Calculated properties

At the DFT-HSE06 level, molybdenum on the boron site in freestanding monolayer h-BN shows a most stable charge with Fermi level in mid gap of 0.00 e, a highest stable charge of 1 e and a lowest stable charge of -1 e.

At the ωB97M-V/SMD//B3LYP-D4 level, the aqueous cleavage of the B-O bond of [BF3-OH]⁻ by HF with H3O⁺ (adduct-free direct pathway, 1 M etchant as a preformed complex, 3 added explicit waters) (remark: this method missed its lab check) shows a gas-phase electronic part of the Gibbs energy barrier at 25 °C of -433.6 kJ/mol, a continuum solvation part of the Gibbs energy barrier at 25 °C of 467.0 kJ/mol, a zero-point part of the Gibbs energy barrier at 25 °C of 1.6 kJ/mol, a thermal enthalpy part of the Gibbs energy barrier at 25 °C of 9.5 kJ/mol and an entropic (-TΔS) part of the Gibbs energy barrier at 25 °C of 30.7 kJ/mol.

According to ωB97M-V/C-PCM//B3LYP-D4, F⁻-induced Si–O bond scission in the SiO₂ model cluster Si(OSiH₃)(OH)F-OSiH₃ in water (microsolvated by 3 extra waters, 1 mol/L etchant, associative route) (remark: this method missed its lab check; the change with temperature is unreliable) has a log10 of the Eyring rate per bond in s⁻¹ (80 °C, 1 mol/L of etchant) of 1.8.

At the transition-state theory on r²SCAN+rVV10 level, the reaction O-H* + Hf(NEtMe)4 → O-Hf(NEtMe)3* + HNEtMe (Hf(NEtMe)4 = tetrakis(ethylmethylamido)hafnium) on amorphous Ta₂O₅ film surface with an areal OH density of 4.7/nm² (1.27 nm² surface unit cell, gas-phase pressure of 10 Pa) (remark: not checked against measurements; an upper limit; one patch of a glass that a learned potential made; the slab has a lower form) shows a Arrhenius activation energy of desorption of the gaseous product (250 °C) of 0.90 eV, a log10 of the prefactor of desorption of the gaseous product in s⁻¹ (250 °C) of 18.3 and a log10 of the rate constant of desorption of the gaseous product in s⁻¹ (250 °C) of 9.6.

According to DD-PBE0 on HSE06 geometries, the point defect Mn_{Ga} in IGZO (P2/m) (Ga and Zn ordered in rows, charge 0, spin 2, about Cs symmetry, nucleus: In with 6 O at 2.15 to 2.27 Å, 3.66 Å from the atom with the most spin) (remark: the isotropic part lacks core polarization) has an isotropic ¹¹⁵In hyperfine coupling a of 7.72 MHz and an axial ¹¹⁵In hyperfine coupling b (A∥ = a + 2b) of 0.68 MHz.

According to ωB97M-V//PBE0-D3(BJ), gaseous MoHCl3(NCMe)2 (NCMe: acetonitrile) has a ground-state spin multiplicity of 3.

According to r²SCAN-D4/SMD//B3LYP-D4, the aqueous cleavage of the Ge-Cl bond of Ge(OH)3-Cl by F⁻ (3 further explicit waters, etchant at 1 mol/L, associative path) (remark: this method missed its lab check; the change with temperature is unreliable) has a log10 of the Eyring rate per bond in s⁻¹ (80 °C, 1 mol/L of etchant) of 9.0.

According to ωB97M-V/SMD//B3LYP-D4 with 12 explicit outer waters, H⁺ release from aqueous [Cr(HO₂)₂(H₂O)₄]⁺ to form dissolved [Cr(HO₂)₂(OH)(H₂O)₃] (ligand, in any protonation state: peroxide) (remark: this method missed its lab check; the method's mean absolute error on like measurements is 1.6 log units) has a pKa at 25 °C of 4.7 and a standard Gibbs energy of reaction at 25 °C of 26.6 kJ/mol.

According to r²SCAN+rVV10, a free-standing (010) film of 4 cation layers cut from antipolar orthorhombic (Pbca) Hf0.5Zr0.5O2 (indexed on a 10.0 × 5.2 × 5.1 Å cell, Hf and Zr in alternate planes, bare) (remark: this method missed its lab check) has a change from the bulk in the spacing between cation layers 1 and 2 (counted from the surface, mean of both faces) of -4.5 % and a change from the bulk in the spacing between cation layers 2 and 3 (counted from the surface, mean of both faces) of 1.1 %.

According to DFT-r2SCAN, an O atom (bonded to 2 Ga and 1 Zn; 2.30 Å from the defect) at interstitial H (charge -1; as a hydroxyl; nearest metals Zn at 2.4 Å, Ga at 2.4 Å, Ga at 2.9 Å, Ga at 3.1 Å and Ga at 3.6 Å) in a-Ga-Zn-O (cation ratio Ga:Zn = 5:1) (remark: not checked against measurements; a learned potential made the glass; metals trap two of the electrons, and in HSE06 such forms are almost never as stable as charge +1; includes a lasting rearrangement of the glass; without the cell's charged background, about 0.2 eV higher per unit of positive charge; with the core hole its sign may differ) has an initial-state O 1s binding-energy shift (relative to its element's mean in the defect-free film) of 0.03 eV and an initial-state O 1s binding-energy shift (relative to the same atom without the defect) of 0.19 eV.

At the r²SCAN+rVV10 level, acetic acid adsorbed on Si0.5Ge0.5(100)-(2×1), with one H on each dimer atom (molecular adsorbate, areal density 0.82 nm⁻²) (remark: one random arrangement of the alloy; at best metastable, as a reacted form is lower in r2SCAN+rVV10) shows a shortest nonbonded distance from adsorbate O to surface Ge of 3.16 Å, a largest change in C-O bond length on adsorption of -0.010 Å, a largest change in C-C bond length on adsorption of -0.002 Å and a largest change in O-H bond length on adsorption of 0.002 Å.

According to DD-PBE0 on HSE06 geometries, Cu on C's site in C (Fd-3m) (charge -1, spin 1, about C2v symmetry, nucleus: C with 4 C at 1.53 to 1.55 Å, 3.97 Å from the atom with the most spin, mean of 4 alike) has an isotropic ¹³C hyperfine coupling a of 12.3 MHz, an axial ¹³C hyperfine coupling b (A∥ = a + 2b) of 1.75 MHz and a net spin on the atom (in its Voronoi cell) of 0.026 electrons.

At the PBEsol ΔSCF on r²SCAN+rVV10 geometries level, a C atom (bonded to 3 H and C) of intact adsorbed SiMe3(OEt) on hydroxylated monoclinic HfO2(-111), with 2.3 terminal OH and 2.3 bridging OH per nm² (coverage 0.76 per nm²) (remark: not checked against measurements) shows a core-level C 1s binding-energy shift (relative to C bonded to 3 H and C in gaseous SiMe3(OEt)) of -0.31 eV.

According to RPBE//r²SCAN+rVV10, the ligand transfer O* + MoF6 → O-MoF5* + F*, which hands F to a top Mo atom (originally bonded to 6 O) on MoO₃(010) (α phase, bare surface) (1.29 nm² supercell) (remark: not checked against measurements; a higher saddle may lie on the way; a lower path may exist; the slab may be too thin) has an activation barrier (from the adsorbed state) of 1.50 eV, a transition-state energy (relative to the separated reactants) of 1.87 eV, a reverse barrier of 0.30 eV and an overall barrier (largest rise from any state to a later one) of 1.87 eV.

At the transition-state theory on ωB97M-V//r²SCAN+rVV10 level, the reaction N-H* + APTES → N-Si(OEt)2(C3H8N)* + EtOH (APTES = (3-aminopropyl)triethoxysilane) on a-Si₃N₄ with 4.3 NH₂/nm² and 4.3 NH/nm² (1.16 nm² surface unit cell, gas-phase pressure of 10 Pa) (remark: r2SCAN+rVV10 missed its lab check on sticking probabilities; a higher saddle may lie on the way; crowded by its periodic images; its edge-sharing tetrahedra may be unusually reactive; one patch of a glass that a learned potential made; the slab has a lower form; with estimated vibrations) shows a log10 of the net rate per site in s⁻¹, ignoring competing reactions (150 °C) of -5.9, a log10 of the net rate per site in s⁻¹, ignoring competing reactions (250 °C) of -5.6, a log10 of the net rate per site in s⁻¹, ignoring competing reactions (350 °C) of -5.4 and a log10 of the net rate per site in s⁻¹, ignoring competing reactions (450 °C) of -5.3.

At the r²SCAN+rVV10 level, threefold-coordinated Si atom bonded to two Si and one O, close to the SiO₂/Si(001) interface (1.2 Å into the Si from interface 1, total charge 0, reaction: Si• + NH3 → Si-NH2 + H) (remark: one path at one site in one model; the released atom ends up bonded, not free; an end point may not be fully relaxed; the path dips below its end; not checked against measurements) shows a reaction energy (final less initial state) of -0.22 eV.